First-principles data

Q: What does HSE06 give for a zinc monovacancy in sphalerite (zinc sulfide) (remark: further charges may be stable)?
A: The (0/+2) thermodynamic transition level above the valence band edge is 0.64 eV, the (0/+2) thermodynamic transition level below the conduction band edge is 2.73 eV, the (−2/0) thermodynamic transition level above the valence band edge is 0.97 eV and the (−2/0) thermodynamic transition level below the conduction band edge is 2.40 eV.

Q: What does r2SCAN give for the (101) surface of PaC2 (protactinium dicarbide) (I4/mmm, no. 139) (top layer Pa, then C and, on the other side, top layer C, then C)?
A: The average surface formation energy is 2.59 J/m2 and the mean surface stress (fxx + fyy)/2 (tension positive) is -1.9 N/m.

Q: What does HSE06 give for a phosphorus monovacancy in BiAgP2S6 (P-1, no. 2) (Wyck. 2i, x/a = 0.06, y/b = 0.39, z/c = 0.93) (remark: further charges may be stable)?
A: The (−1/+1) thermodynamic transition level above the valence band edge is 1.07 eV, the (−1/+1) thermodynamic transition level below the conduction band edge is 0.84 eV, the (−3/−1) thermodynamic transition level above the valence band edge is 1.81 eV and the (−3/−1) thermodynamic transition level below the conduction band edge is 0.10 eV.

Q: What does r2SCAN give for Al5Rh2 (10-11) (P6_3/mmc, no. 194) (top layer Al, then 2 Rh)?
A: The electron work function is 4.53 eV.